First-principles data

Task: estimate the r2SCAN+U result for W3Fe2O12 (space group #148).
Answer: mass density 4.80 g cm⁻³ and formation energy with respect to competing phases 44 meV atom⁻¹
As measured, W3Fe2O12 (tetragonal) has a density of 7150 kg/m³.

Q: What does r2SCAN+rVV10 give for Sn2Ca2Li2Te5 (space group #164)?
A: The mass density is 4.96 g cm⁻³, the formation energy with respect to competing phases is 23 meV atom⁻¹ and the atomization energy per atom is 3.57 eV per atom.

Task: estimate the DFT (r2SCAN) result for Ti3AlZn3LaO12 (space group #148).
Answer: mass density 5.50 g cm⁻³, formation energy with respect to competing phases 307 meV atom⁻¹ and atomization energy per atom 5.60 eV per atom

Q: What does DFT (r2SCAN) give for Ga4MgLi2Te8 (space group #1)?
A: The mass density is 4.73 g cm⁻³, the formation energy with respect to competing phases is 5 meV atom⁻¹ and the atomization energy per atom is 2.96 eV per atom.